Computed values

Task: estimate the vdW-DF-C09 result for Mg2Pd5Ag3Au2 [Cm].
Answer: density of states within about 0.4 eV of the Fermi energy 0.357 states/eV per atom

Task: estimate the PET-OMAD-S (machine-learned potential) result for rhombohedral Al$_2$ZnLa$_4$ [R$\bar{3}$m].
Answer: mean atomic volume 28.6 Å³/atom

Task: estimate the HSEsol result for monoclinic IrCs$_4$SO$_3$ [Cm].
Answer: total magnetic moment per atom 0.11 μB/atom

Task: estimate the GGA-PBEsol result for the (110) face of orthorhombic GaRu$_2$V$_2$ [Cmcm] (11.9 Å film).
Answer: E$_{surf}$ 2.99 J/m^2

Task: estimate the GGA-PBEsol result for SrLaPSe [R3m].
Answer: calculated widest gap in the density of states around E$_F$ 0.845 eV and calculated gap between the highest occupied and lowest unoccupied levels 0.845 eV

Q: What does rSCAN give for a neutral H vacancy defect (Vac$_\text{H}$) (site 1 of 2) in trigonal FeAcNaH$_6$ [P3m1] (27-atom cell, from the pure elements) (remark: doubtful: it includes the strain energy of another functional's geometry)?
A: The formation energy is 1.36 eV.

Task: estimate the GGA-PBEsol result for orthorhombic Al$_3$Cu$_2$NiHf$_2$Sc [Amm2].
Answer: formation energy per atom -0.51 eV per atom

Task: estimate the GGA-PBEsol result for a (110) film of Co4Ni (about 8 Å thick ({210} on the underlying cubic axes)).
Answer: density of states within about 0.2 eV of the Fermi energy 1.149 states/eV per atom, spin polarisation of the electronic states near the Fermi level -68.39 % and maximum site-projected spin moment 1.913 Bohr magnetons

Task: estimate the HSE06 result for a Sn substitutional on Al (Sn$_\text{Al}$) in tetragonal AlZnCuNi [P4mm] (1 in 8) (remark: doubtful: it includes the strain energy of another functional's geometry).
Answer: ΔE$_{sub}$ 1.30 eV

Q: What does HSE06+D3(BJ) give for rhombohedral TaZr$_3$S$_8$ [R$\bar{3}$m] (remark: doubtful: it includes the strain energy of another functional's geometry)?
A: The formation energy per atom is -1.66 eV per atom.

Task: estimate the vdW-DF-C09 result for the (11-20) surface of Zr4Sb2AsP [P-3m1] (5.7 Å film) (remark: doubtful: it includes the strain energy of another functional's geometry).
Answer: E$_{surf}$ 1.84 J/m^2

Q: What does HSE06 give for a Na substitutional on Ca (Na$_\text{Ca}$) in a sheet of TlCaBr$_3$ (1 in 6)?
A: The calculated widest gap in the density of states around E$_F$ is 3.263 eV, the calculated gap between the highest occupied and lowest unoccupied levels is 0.918 eV, the total spin magnetic moment of the cell is 1 Bohr magnetons and the maximum site-projected spin moment is 0.277 Bohr magnetons.

Q: What does GGA-PBEsol give for a film with its surfaces parallel to the (100) planes of MnKF$_3$ (about 9 Å thick, with Cl for the outermost F)?
A: The ionization potential is 5.12 eV.

Task: estimate the GGA-PBEsol result for a neutral Ga-on-Ag antisite (Ga$_\text{Ag}$) in trigonal GaAg$_2$Mg$_6$ [P$\bar{3}$m1] (36-atom cell, from the pure elements).
Answer: formation energy 0.30 eV

Q: What does HSE06 give for the (110) surface of Ag2In2GeO6 [C2/m] (9.4 Å film)?
A: The ionization potential is 5.60 eV.

Q: What does HSE06 give for the (100) face of tetragonal Pt$_2$MnSc [I4/mmm] (4.1 Å film)?
A: The density of states within about 0.2 eV of the Fermi energy is 0.400 states/eV per atom, the spin polarisation of the electronic states near the Fermi level is -12.28 % and the maximum site-projected spin moment is 4.590 Bohr magnetons.